Computed values

Calculations on F1 H4 N1 (space group P63mc, hexagonal) (under +6.75% shear between [1-100] and [0001]) with CHGNet 0.3.0+D3(BJ) (machine-learned potential) yield an elastic strain energy of 0.376 meV per atom and a shear component of the stress tensor of 0.193 GPa.

Calculations on ordered Mg0.5Zn0.5Se (space group P3m1, trigonal) (+0.8% isotropic strain within the (0001) plane) with PBEsol+D3(BJ) yield an elastic strain energy of 0.884 meV per atom and a mean in-plane normal stress in the tension-positive convention of 0.721 GPa.

With PET-OMAD-S (machine-learned potential), we obtain for In1 N4 Sc2 Y1 (space group Pmm2, orthorhombic) (under biaxial strain of +2% in the (001) plane, other dimensions fixed) an elastic strain energy of 12.88 meV per atom and a mean in-plane normal stress in the tension-positive convention of 8.013 GPa.

Calculations on TaTiRu2Rh2Co2 (space group Pmmm) (-2.4% biaxial strain in the (001) plane) with PET-OMAD-S (machine-learned potential) yield an elastic strain energy of 19.67 meV per atom and a mean in-plane normal stress in the tension-positive convention of -9.649 GPa.

With LDA, we obtain for a sheet of Bi1 Cl3 (uniaxially strained in-plane by +1.6%, normal to a shortest lattice vector, remaining dimensions unchanged) an elastic strain energy of 0.370 meV per atom and a uniaxial stress (tension positive) of 0.141 N/m.

Calculations on TiHf2NbO8 (space group P2) (+1.5% uniaxial strain along [010], other dimensions held) with MACE-MPA-0 (machine-learned potential) yield an elastic strain energy of 1.996 meV per atom and a uniaxial stress σ (positive in tension) of 3.186 GPa.

With PET-OMAD-S (machine-learned potential), we obtain for Ba2 O8 Ti3 Y1 (space group P4/mmm, tetragonal) (under +1.5% shear between [001] and [100]) an elastic strain energy of 0.848 meV per atom and a shear component of the stress tensor of 1.447 GPa.

Calculations on a sheet of Sb2 Se1 Te2 (isotropic in-plane strain of +1%) with PBEsol yield an elastic strain energy of 1.182 meV per atom and an average in-plane stress σ_2D (+ tensile, − compressive) of 0.795 N/m.

With PET-OMat-S (machine-learned potential), we obtain for Mg3ZnO4 (space group Pmm2) (+0.75% biaxial strain in the (010) plane) an elastic strain energy of 0.898 meV per atom and a mean in-plane normal stress in the tension-positive convention of 1.635 GPa.

Calculations on Co4SiGe3 (space group R3) (+3% biaxial strain in the (0001) plane, other dimensions held) with PBE yield an elastic strain energy of 24.19 meV per atom and a mean in-plane normal stress in the tension-positive convention of 9.779 GPa.

With MEAM (force field), we obtain for Co1 Cu1 (space group C2/m, monoclinic) (+1.6% [100] uniaxial strain) an elastic strain energy of 1.642 meV per atom and a uniaxial stress σ (positive in tension) of 2.715 GPa.

Calculations on ordered Cd0.5Zn0.5O (space group Cm, monoclinic) (+0.75% isotropic strain within the (001) plane) with PBE yield an elastic strain energy of 0.526 meV per atom and a mean in-plane normal stress in the tension-positive convention of 0.864 GPa.

With CHGNet 0.3.0 (machine-learned potential), we obtain for ordered Sn0.125Ge0.875 (space group Cm, monoclinic) (+2% isotropic strain within the (001) plane) an elastic strain energy of 1.175 meV per atom and a mean in-plane normal stress in the tension-positive convention of 0.346 GPa.

With rigid-ion Morse (force field), we obtain for Ca3 Mn1 O4 (space group C2/m, monoclinic) (-0.5% isotropic strain within the (010) plane) an elastic strain energy of 0.462 meV per atom and a mean in-plane normal stress in the tension-positive convention of -1.134 GPa.

Calculations on Ge1 O8 Si1 Sn2 (space group Cmmm, orthorhombic) (-3% [010] uniaxial strain) with MACE-MPA-0+D3(BJ) (machine-learned potential) yield an elastic strain energy of 13.39 meV per atom and a uniaxial stress σ (positive in tension) of -14.34 GPa.

Calculations on Cu2 Ni1 Sn1 (space group Amm2, orthorhombic) (+1.5% [100] uniaxial strain) with PET-OMAD-S (machine-learned potential) yield an elastic strain energy of 1.349 meV per atom and a uniaxial stress σ (positive in tension) of 2.063 GPa.

Calculations on W3MoTeSe7 (space group Pm) (+1.5% biaxial strain in the (001) plane) with PBE+D3(BJ) yield an elastic strain energy of 5.884 meV per atom and a mean in-plane normal stress in the tension-positive convention of 2.995 GPa.

Calculations on ordered Si0.5Ge0.375Sn0.125 (space group Pm, monoclinic) (-0.75% isotropic strain within the (100) plane) with GFN1-xTB (tight binding) yield an elastic strain energy of 1.369 meV per atom and a mean in-plane normal stress in the tension-positive convention of -1.240 GPa.

With PBEsol, we obtain for Ge1 Si5 (space group C2/m, monoclinic) (+1% [010] uniaxial strain) an elastic strain energy of 0.971 meV per atom and a uniaxial stress σ (positive in tension) of 1.516 GPa.

Calculations on ordered Ge0.25Si0.75 (space group R3m, rhombohedral) (+2.4% isotropic strain within the (0001) plane) with GFN1-xTB (tight binding) yield an elastic strain energy of 12.95 meV per atom and a mean in-plane normal stress in the tension-positive convention of 3.648 GPa.

Calculations on ordered Sn0.375Ge0.625 (space group P3m1, trigonal) (under biaxial strain of +1% in the (0001) plane, other dimensions fixed) with PBE yield an elastic strain energy of 2.085 meV per atom and a mean in-plane normal stress in the tension-positive convention of 1.140 GPa.

Calculations on ordered Zr0.5Ti0.5S2 (space group P-3m1, trigonal) (under biaxial strain of +3% in the (0001) plane, other dimensions fixed) with PBE+D3(BJ) yield an elastic strain energy of 16.25 meV per atom and a mean in-plane normal stress in the tension-positive convention of 4.530 GPa.

Calculations on Ag1 W6 (space group Fmmm, orthorhombic) (+1.6% isotropic strain within the (100) plane) with PBEsol (remark: doubtful) yield an elastic strain energy of 10.20 meV per atom.

With PET-OMat-S (machine-learned potential), we obtain for ordered Ga0.5Al0.5N (space group P3m1, trigonal) (-1.5% isotropic strain within the (0001) plane) an elastic strain energy of 6.930 meV per atom and a mean in-plane normal stress in the tension-positive convention of -6.807 GPa.